BaAlUO₅ (No. 15) / r2SCAN+U / calculated energy band gap: 2.6 eV
SrAu₂Al₂ (No. 129) / r2SCAN meta-GGA / volume-normalised absorption cross-section of a small spherical particle in water over 400–700 nm: 25 μm²/μm³ / volume-normalised absorption cross-section of a small spherical particle in water over 700–1350 nm: 4.2 μm²/μm³
Sc2PtZn (P4/mmm) / r2SCAN meta-GGA / interband contribution to ε_2 at 0.5 eV: 71 / interband contribution to ε_2 at 0.75 eV: 31 / interband contribution to ε_2 at 1 eV: 19 / interband contribution to ε_2 at 1.25 eV: 18 / interband contribution to ε_2 at 1.5 eV: 18 / interband contribution to ε_2 at 2 eV: 12
RhPt₃Al₄ (No. 146) / r2SCAN meta-GGA / elastic modulus c11: 300 GPa / elastic modulus c12: 152 GPa / elastic modulus c13: 155 GPa / elastic modulus c33: 289 GPa / elastic modulus c44: 69.8 GPa / elastic modulus c14: -2.1 GPa
LaIrO4 (P21/c) / r2SCAN meta-GGA / La 5d contribution to N(E_F) in states per eV per La atom: 0.032 / La 4f contribution to N(E_F) in states per eV per La atom: 0.016 / Ir 5d contribution to N(E_F) in states per eV per Ir atom: 0.82 / O 2p contribution to N(E_F) in states per eV per O atom: 0.15
BaCa2MgTe4 (Cmcm) / r2SCAN+rVV10 / number of 5p electrons per barium atom in filled states: 6.0 / barium 5p band centre (filled states only, valence band top at zero): -13.26 eV / number of 5s electrons per tellurium atom in filled states: 1.9 / tellurium 5s band centre (filled states only, valence band top at zero): -10.15 eV / number of 5p electrons per tellurium atom in filled states: 5.4 / tellurium 5p band centre (filled states only, valence band top at zero): -1.69 eV
Ti₃RhIrIn₃ (No. 174) / r2SCAN meta-GGA / minimum titanium–iridium bond distance d_min: 2.66 angstrom / minimum titanium–rhodium bond distance d_min: 2.68 angstrom / minimum rhodium–indium bond distance d_min: 2.85 angstrom
Fe₂Ti₃V(PO₄)₆ (No. 1) / r2SCAN+U / V_zz at the V nucleus: 6.85 ×10²¹ V/m² / EFG asymmetry parameter η at the V site: 0.85 / unsigned quadrupole coupling constant (QCC) of V: 8.61 MHz / highest NQR transition frequency for V: 1.70 MHz
LiFeW2O8 (C2/c) / r2SCAN+U / average QTAIM charge of Li: 0.92 e / average QTAIM charge of Fe: 2.02 e / average QTAIM charge of W: 3.18 e / average QTAIM charge of O: -1.16 e
Y₂Co₂B₂CN (No. 99) / r2SCAN meta-GGA / number of 4d electrons per yttrium atom in filled states: 1.8 / occupied Y 4d band center relative to the Fermi level: -3.36 eV / number of 3d electrons per cobalt atom in filled states: 7.8 / occupied Co 3d band center relative to the Fermi level: -1.90 eV / number of 2p electrons per boron atom in filled states: 2.4 / occupied B 2p band center relative to the Fermi level: -4.21 eV
K₃CuS₂ (No. 167) / r2SCAN+rVV10 / energy offset between the first and second valence bands: 0.00 eV
Rb3Sr2CeO6 (C2/m) / HSE06 hybrid DFT / max abs(m) in O atomic spheres: 0.23 μB